Simulation summary

r²SCAN run on As1 Be1 Sb1 (#92) finished: density = 4.95 g/cm3, formation energy ΔE_cp relative to the most competing phases = 19 meV atom⁻¹, cohesive energy per atom = 3.19 eV atom⁻¹
r2SCAN+rVV10 run on BaTeF6 (Cm) finished: density = 5.17 g/cm3, cohesive energy per atom = 4.29 eV atom⁻¹
r2SCAN+rVV10 run on ScInSe2 (R-3m) finished: density = 5.27 g/cm3, formation energy ΔE_cp relative to the most competing phases = 36 meV atom⁻¹, cohesive energy per atom = 4.43 eV atom⁻¹
r2SCAN+U run on AgCu3O2 (R-3m) finished: density = 6.49 g/cm3
r²SCAN run on Ir1 Os2 Re4 (#63) finished: density = 21.75 g/cm3, formation energy ΔE_cp relative to the most competing phases = 10 meV atom⁻¹, cohesive energy per atom = 7.82 eV atom⁻¹, DOS at the Fermi level = 0.52 per eV per atom
r2SCAN+rVV10 run on Hg1 Rb2 Si1 Te4 (#5) finished: density = 4.95 g/cm3, cohesive energy per atom = 2.76 eV atom⁻¹
r²SCAN run on Sb2 Sn2 Ta1 V1 (#22) finished: density = 9.26 g/cm3, formation energy ΔE_cp relative to the most competing phases = 92 meV atom⁻¹, cohesive energy per atom = 4.07 eV atom⁻¹, DOS at the Fermi level = 0.38 per eV per atom
r2SCAN+U run on RhO(OH) (rhodium(III) oxide hydroxide) (#62), without spin polarization finished: density = 6.51 g/cm3
r²SCAN run on PdPt2S3 (Pmmm) finished: density = 8.75 g/cm3, formation energy ΔE_cp relative to the most competing phases = 2 meV atom⁻¹, cohesive energy per atom = 4.57 eV atom⁻¹
r²SCAN run on As1 Na1 P2 S6 (#1) finished: density = 2.43 g/cm3, formation energy ΔE_cp relative to the most competing phases = 21 meV atom⁻¹, cohesive energy per atom = 3.30 eV atom⁻¹
r²SCAN run on Al6 Hf1 Mg1 O18 Sr6 (#148) finished: density = 4.31 g/cm3, cohesive energy per atom = 6.10 eV atom⁻¹
r²SCAN run on Ge1 Pt1 Zr1 (#62) finished: density = 11.60 g/cm3, cohesive energy per atom = 6.15 eV atom⁻¹, DOS at the Fermi level = 0.067 per eV per atom
r²SCAN run on zircon lutetium vanadate finished: density = 6.30 g/cm3, formation energy ΔE_cp relative to the most competing phases = -195 meV atom⁻¹, cohesive energy per atom = 6.64 eV atom⁻¹ [measured: density 6.266 g/cm³ (zircon-type, single crystal, 296 K, X-ray density, single-crystal X-ray diffraction)]
r²SCAN run on Ga2 Ir1 Nb3 O12 (#14) finished: density = 6.69 g/cm3, formation energy ΔE_cp relative to the most competing phases = 81 meV atom⁻¹, cohesive energy per atom = 5.99 eV atom⁻¹
OFR2 run on inverse Heusler Fe2CoGa finished: density = 8.81 g/cm3, DOS at the Fermi level = 0.87 per eV per atom
r²SCAN run on La1 Li1 Y2 (#166) finished: density = 4.19 g/cm3, cohesive energy per atom = 3.32 eV atom⁻¹, DOS at the Fermi level = 0.921 per eV per atom
r²SCAN run on Fe3 Rb1 Te3 (#11) finished: density = 5.66 g/cm3, formation energy ΔE_cp relative to the most competing phases = 86 meV atom⁻¹, cohesive energy per atom = 3.42 eV atom⁻¹, DOS at the Fermi level = 0.60 per eV per atom
r²SCAN run on K1 Mo1 O6 V1 (#9) finished: density = 3.52 g/cm3, formation energy ΔE_cp relative to the most competing phases = 19 meV atom⁻¹
r2SCAN+U run on Ba1 Co1 O8 S2 (#130) finished: density = 3.95 g/cm3, formation energy ΔE_cp relative to the most competing phases = 42 meV atom⁻¹
r2SCAN+rVV10 run on CuAu-ordered InGaP2 (P-4m2) finished: density = 4.51 g/cm3, formation energy ΔE_cp relative to the most competing phases = 28 meV atom⁻¹, cohesive energy per atom = 3.60 eV atom⁻¹
r2SCAN+rVV10 run on O3 Pd1 Zn2 (#71) finished: density = 6.48 g/cm3, formation energy ΔE_cp relative to the most competing phases = 193 meV atom⁻¹, cohesive energy per atom = 3.85 eV atom⁻¹, DOS at the Fermi level = 0.11 per eV per atom
r2SCAN+rVV10 run on Cs2Te3 (Cmc21) finished: density = 4.83 g/cm3, formation energy ΔE_cp relative to the most competing phases = -15 meV atom⁻¹, cohesive energy per atom = 2.74 eV atom⁻¹
r2SCAN+rVV10 run on Bi4Te (Cm), no spin finished: density = 9.13 g/cm3, cohesive energy per atom = 2.58 eV atom⁻¹, DOS at the Fermi level = 0.072 per eV per atom
r²SCAN run on monoclinic aluminium niobate finished: density = 4.33 g/cm3, formation energy ΔE_cp relative to the most competing phases = -27 meV atom⁻¹, cohesive energy per atom = 6.66 eV atom⁻¹